## Bi1.75V0.25Te3 (space group R-3m), random alloy
r2SCAN+rVV10 results
volume: 34.0 Å³ per atom

## antiperovskite Mn3RhN (space group Pm-3m), neutral Rh vacancy, Rh-rich
r²SCAN results
E_f: 1.79 eV

## InAlSb2 (space group I-42d), Si(Al) center, under the most favorable growth conditions for the defect
r2SCAN+rVV10 with HSE06 band edges results
remark: further charges may be stable
formation energy for EF in the middle of the band gap: 0.81 eV

## Y3CuSiS7 (space group P63), Cr(Cu) center
HSE06 results
remark: further charges may be stable
double donor level (2+/1+) above Ev: 1.24 eV
double donor level (2+/1+) below Ec: 1.51 eV
donor level (1+/0) above Ev: 1.81 eV
donor ionization energy (1+/0): 0.94 eV

## Y2Mo3O12 (space group P-421m), interstitial O
r2SCAN with HSE06 band edges results
double donor level (2+/1+) above Ev: 0.94 eV
double donor level (2+/1+) below Ec: 4.08 eV
donor level (1+/0) above Ev: 1.09 eV
donor ionization energy (1+/0): 3.94 eV
acceptor ionization energy (0/1-): 3.00 eV
acceptor level (0/1-) below Ec: 2.03 eV

## bromellite (beryllia), Cu(Be) center
HSE06 results
zero-phonon line for electron capture in charge state 0: 5.45 eV
E_rel (e⁻ capture at q = 0): 1.05 eV
average phonon energy for electron capture in charge state 0: 109 meV
lower limit of the Huang-Rhys parameter for electron capture at q = 0: 9.6
configuration-coordinate crossing-point barrier for electron capture by the 0 charge state: 4.62 eV
peak emission energy Eem for electron capture at charge 0 (if radiative): 4.40 eV

## beta-niobium oxynitride, Ti(Nb) center
r2SCAN with HSE06 band edges results
acceptor ionization energy (0/1-): 0.59 eV
acceptor level (0/1-) below Ec: 2.17 eV

## TiAt2 (space group P-3m1)
r2SCAN+rVV10 results
magnetic moment: 0.00 μ_B/atom

## Bi3TiO7 (space group C2221), (111) face, top layer O, then Ti and, on the other side, top layer O, then O and Bi2O
r²SCAN results
average surface formation energy: 0.55 J/m^2
mean tensile surface stress τ (in-plane average): -0.3 N/m

## HZO (space group Pc), V(O)-Mg(Hf) complex, ordered alloy structure
HSE06 results
association energy (positive if bound) for (Mg(Hf)–V(O))^0 from Mg(Hf)^2- + V(O)^2+: 1.48 eV
association energy (positive if bound) for (Mg(Hf)–V(O))^1- from Mg(Hf)^2- + V(O)^1+: 0.78 eV
association energy (positive if bound) for (Mg(Hf)–V(O))^2- from Mg(Hf)^2- + V(O)^0: 0.10 eV
association energy (positive if bound) for (Mg(Hf)–V(O))^4- from Mg(Hf)^2- + V(O)^2-: -0.46 eV

## HfSiO4 (space group I41/amd), self-trapped electron
r²SCAN results
polaron stabilization energy: 0.55 eV
level depth from the CBM (E_CBM − E): 1.33 eV
distortion energy E_dist: 0.78 eV
hopping barrier: 0.21 eV

## Ca2BiO4 (space group Fd-3m), (110) surface, ending in half a plane of CaO2 over CaBiO2, from the bulk band edges
r²SCAN results
ionization potential (IP): 4.70 eV

## bismuth(III) sulfate (space group C2/c), (20-1) face, top layer O, then O and 2 O, from the bulk band edges
r²SCAN results
ionization potential (IP): 8.51 eV

## Rh6Sn5B2 (space group P-62m), (10-10) face, top layer Sn, then Sn and 2 Rh
r²SCAN results
surface energy γ: 1.22 J/m^2

## ZnNi4O5 (space group Immm), (011) face, top layer a half-occupied layer of Zn, then O
r2SCAN+U results
μ_loc (topmost Ni atoms): 1.64 μB

## BiMoO4F (space group C2/m), (001) face, top layer O, then Mo
r²SCAN results
height of occupied surface states above the valence-band maximum (VBM): 0.21 eV
isotropic surface stress f (tensile positive): 0.6 N/m

## quadruple perovskite BiMn7O12 (space group Cm), (11-1) face, top layer 2 O, then Mn4O2 and, on the other side, top layer 2 O, then O and Bi
r²SCAN results
average surface formation energy: 1.04 J/m^2
mean tensile surface stress τ (in-plane average): 2.7 N/m

## Sr2InTaO6 (space group C2/m), Li(Sr) center
r2SCAN with HSE06 band edges results
acceptor ionization energy (0/1-): 1.06 eV
acceptor level (0/1-) below Ec: 4.67 eV

## ilmenite LN, (0001) face, top layer Li, then 3 O, from the bulk band edges
r²SCAN results
ionization potential (IP): 6.97 eV

## Sc7Si2Te2 (space group Imm2), (001) face, top layer 2 Sc, then Sc and, on the other side, top layer Te, then 2 Sc
r²SCAN results
average surface formation energy: 0.99 J/m^2
mean tensile surface stress τ (in-plane average): 1.6 N/m

## Pr2Co2I (space group P63/mmc)
r2SCAN+rVV10 results
distance between nearest cobalt atoms: 2.34 angstrom
distance between the nearest praseodymium and cobalt atoms: 2.98 angstrom
distance between the nearest praseodymium and iodine atoms: 3.44 angstrom

## PZT 75/25 (space group P1), Pb(Zr) center, 1a site at (0.64, 0.69, 0.88)
r2SCAN with HSE06 band edges results
transition level (0/2-) above Ev: 2.14 eV
transition level (0/2-) below Ec: 1.83 eV

## ZrCo2Si2 (space group I4/mmm), (101) face, top layer a half-occupied layer of Zr, then Co
r²SCAN results
surface energy γ: 2.78 J/m^2

## Sr3GaRhO6 (space group R-3c), (10-11) surface, ending in half a plane of Rh over O
r²SCAN results
unoccupied surface-state depth (Ec − Ess): 2.48 eV
isotropic surface stress f (tensile positive): -0.5 N/m

## La2Ti3O9 (space group C2/m), V(O) center, 2c site (0, 0, 0.5), most favorable growth conditions for this defect
r2SCAN with HSE06 band edges results
remark: further charges may be stable; The perfect crystal gains by a distortion that a defect or a carrier set off in another calculation, so it is probably unstable at 0 K, and these numbers are for the undistorted form
formation energy at the VBM for charge state +2: -6.55 eV
formation energy at the VBM for charge state +1: -3.00 eV
formation energy at the VBM for charge state 0: 0.56 eV

## IGZO (space group P2/m), V(O)-V(In) complex, ordered alloy structure
HSE06 results
remark: the host may rearrange around v_In–v_O(+2); a lower state of v_In–v_O(+2) may be missing; shallow levels aren't counted
highest stable charge state: 2 e

## tetragonal yttrium dicarbide, (001) face, top layer C, then Y
r²SCAN results
Δz of surface C (positive away from the slab center): -0.01 angstrom

## Na2S2O6·2H2O (space group Pnma), (001) face, top layer 2 H, then O
r²SCAN results
surface energy γ: 0.34 J/m^2

## α-aluminum oxide (space group R-3c), Cu(i)-N(O) complex
PBE0 results
remark: N_O–Cu_i(+5) may not be converged
transition level (5+/3+) above Ev: 0.53 eV

## rubidium indium pyrophosphate (space group P21/c), (110) face, top layer O, then a half-occupied layer of Rb2O2 and Rb
r²SCAN results
height of occupied surface states above the valence-band maximum (VBM): 0.81 eV
unoccupied surface-state depth (Ec − Ess): 0.37 eV
isotropic surface stress f (tensile positive): 0.8 N/m

## GaAl2As3 (space group Cc), Ga on Al's site, site 4a at 0.5 0.08 0.5, in the growth that favours it most
r2SCAN with HSE06 band edges results
formation energy at the VBM for charge state 0: -0.02 eV

## clinopyroxene CaZnGe2O6 (space group C2/c), V on Zn's site
HSE06 results
triple donor level (3+/2+) above Ev: 0.01 eV
triple donor level (3+/2+) below Ec: 4.50 eV
double donor level (2+/1+) above Ev: 1.48 eV
double donor level (2+/1+) below Ec: 3.02 eV
donor level (1+/0) above Ev: 3.81 eV
donor ionization energy (1+/0): 0.69 eV